DFT results

Compound	Case	Theory	Remark	Result
wurtzite ZnO doped with 25% Cd on the cation sites	(0001) film at -3% biaxial strain, one quasi-random Zn36Cd12O48 cell	DFT (LDA)	not checked against measurements	a lattice parameter 3.180 Å; c 5.440 Å
wurtzite ZnO doped with 16.7% Co on the cation sites	stress-free, one quasi-random Zn40Co8O48 cell	DFT (LDA)	not checked against measurements	a lattice parameter 3.180 Å; c 5.150 Å
Ruddlesden-Popper Sr₅Ti₄O₁₃ in which potassium occupies 2 of the Sr sites and tantalum occupies 2 of the Ti sites in each 2-formula-unit cell	lowest arrangement found, stress-free, space group C2, the ideal Ruddlesden-Popper cell's axes a ≤ b	r2SCAN+rVV10	not checked against measurements	unit cell parameter a 3.904 Å; unit cell parameter b 3.904 Å; lattice constant c 36.580 Å; cell volume per formula unit 278.73 Å3; mean octahedron–anion–octahedron bond angle 171.4 degrees
sphalerite-type GaN with Li and Hf occupying 8.33% and 16.7% of the cation sublattice, respectively	stress-free, one quasi-random Ga36Hf8Li4N48 cell	DFT-PBEsol	not checked against measurements	a lattice parameter 4.577 Å
Mg/Ge co-substituted AlN in the layered hexagonal phase, kept flat, with cation-site fractions of 4.17% and 4.17%, respectively	stress-free, one quasi-random Al44Mg2Ge2N48 cell	DFT (LDA)	not checked against measurements	a lattice parameter 3.285 Å; c 4.126 Å
scandium-doped wurtzite Zn₀.₆₇Mg₀.₃₃O (12.5% of the cation sites) with 6.25% compensating cation vacancies	stress-free, one quasi-random Zn23Mg16Sc6O48 cell	r2SCAN+rVV10	not checked against measurements	a lattice parameter 3.341 Å; c 4.899 Å
sphalerite-type AlN with Mg and W occupying 37.5% and 12.5% of the cation sublattice, respectively	stress-free, one quasi-random Al24Mg18W6N48 cell	DFT (LDA)	not checked against measurements	a lattice parameter 4.511 Å
indium-doped wurtzite Zn₀.₆₇Mg₀.₃₃O (4.17% of the cation sites) with 2.08% compensating cation vacancies	stress-free, one quasi-random Zn29Mg16In2O48 cell	r2SCAN+rVV10	not checked against measurements	a lattice parameter 3.272 Å; c 5.092 Å
perovskite BaZrO3 with 1 Ce for Zr in 8 formula units	stress-free, space group R-3, pseudocubic axes a ≤ b ≤ c	DFT-PBEsol	not checked against measurements	unit cell parameter a 4.202 Å; unit cell parameter b 4.202 Å; lattice constant c 4.202 Å; cell volume per formula unit 74.21 Å3; mean octahedron–anion–octahedron bond angle 167.6 degrees; largest deviation of α, β or γ from 90° 0.2 degrees
ZnS in the NaCl (B1) structure containing 25% magnesium on the metal sites	stress-free, one quasi-random Zn36Mg12S48 cell	r2SCAN+rVV10	not checked against measurements	a lattice parameter 5.085 Å
zinc blende GaN with Be on 8.33% of the cation sites and Hf on 8.33% of the cation sites	stress-free, one quasi-random Ga40Be4Hf4N48 cell	DFT-PBEsol	not checked against measurements	a lattice parameter 4.493 Å
Mg/Hf co-substituted Al₀.₇₅Sc₀.₂₅N in the layered hexagonal phase, kept flat, with cation-site fractions of 2.08% and 2.08%, respectively	stress-free, one quasi-random Al34Sc12HfMgN48 cell	DFT-r2SCAN	not checked against measurements	a lattice parameter 3.411 Å; c 4.280 Å
Zn/Si co-substituted Al₀.₆₇Sc₀.₃₃N in the layered hexagonal phase, kept flat, with cation-site fractions of 2.08% and 2.08%, respectively	stress-free, one quasi-random Al30Sc16SiZnN48 cell	DFT (LDA)	not checked against measurements	a lattice parameter 3.408 Å; c 4.229 Å
rutile TiO₂ codoped with 1 Dy_Ti and 1 Ta_Ti per 16 f.u.	lowest arrangement found, stress-free, space group Cm, the ideal rutile cell's axes a ≤ b	DFT-PBEsol	not checked against measurements; the rutile cell can't hold a distortion that may lower it	unit cell parameter a 4.630 Å; unit cell parameter b 4.630 Å; lattice constant c 2.989 Å; cell volume per formula unit 32.04 Å3; largest deviation of α, β or γ from 90° 0.5 degrees
zirconium-doped wurtzite ZnO (4.17% of the cation sites) with 4.17% compensating cation vacancies	stress-free, one quasi-random Zn44Zr2O48 cell	DFT (LDA)	not checked against measurements	a lattice parameter 3.208 Å; c 5.098 Å
zb-Al₀.₇₅Sc₀.₂₅N supercell whose cation sublattice is 4.17% hafnium and whose anion sublattice is 4.17% carbon	stress-free, one quasi-random Al34Sc12Hf2C2N46 cell	DFT (LDA)	not checked against measurements	a lattice parameter 4.488 Å
Mg/Ge co-substituted AlN in the layered hexagonal phase, kept flat, with cation-site fractions of 8.33% and 8.33%, respectively	stress-free, one quasi-random Al40Mg4Ge4N48 cell	DFT (LDA)	not checked against measurements	a lattice parameter 3.296 Å; c 4.147 Å
perovskite CaTiO3 with 2 Na for Ca and 2 Ta for Ti in 8 formula units	one quasi-random cell, stress-free, space group P1, pseudocubic axes a ≤ b ≤ c	DFT (LDA)	not checked against measurements	unit cell parameter a 3.785 Å; unit cell parameter b 3.788 Å; lattice constant c 3.799 Å; cell volume per formula unit 54.46 Å3
layered hexagonal (held flat) AlN with Be on 8.33% of the cation sites and Ti on 8.33% of the cation sites	stress-free, one quasi-random Al40Be4Ti4N48 cell	DFT (LDA)	not checked against measurements	a lattice parameter 3.258 Å; c 4.140 Å
sphalerite-type GaN with Be and Ti occupying 16.7% and 16.7% of the cation sublattice, respectively	stress-free, one quasi-random Ga32Be8Ti8N48 cell	r2SCAN+rVV10	not checked against measurements	a lattice parameter 4.426 Å
polar Pca2₁ HfO₂ with cation-site fractions of 3.12% Mg and 3.12% W	stress-free, one quasi-random Hf30MgWO64 cell	DFT (LDA)	not checked against measurements	a lattice parameter 5.176 Å; b-axis lattice parameter 4.969 Å; c 4.993 Å
rock salt ZnO with Al on 8.33% of the cation sites and compensating vacancies on 4.17% of the cation sites	stress-free, one quasi-random Zn42Al4O48 cell	DFT-PBEsol	-	a lattice parameter 4.241 Å
Zn₀.₆₇Mg₀.₃₃O in the NaCl (B1) structure containing 8.33% calcium on the metal sites	stress-free, one quasi-random Zn28Mg16Ca4O48 cell	DFT-r2SCAN	not checked against measurements	a lattice parameter 4.295 Å
Ca/Hf co-substituted AlN in the layered hexagonal phase, kept flat, with cation-site fractions of 8.33% and 8.33%, respectively	clamped to the wurtzite phase's (0001) plane at +1% biaxial strain, one quasi-random Al40Ca4Hf4N48 cell	DFT (LDA)	not checked against measurements	a lattice parameter 3.217 Å; c 4.426 Å